Simulation summary

Zn2InHgAl2 (P4mm) | r2SCAN+D3(BJ) | ZnInAl–ZnHgAl mixing energy (P4/nmm endmembers as reference): 1.757 meV atom⁻¹